Simulation summary

K2Cu3Se4O12 (space group P-1) by r2SCAN => maximum local spin moment 0.707 μB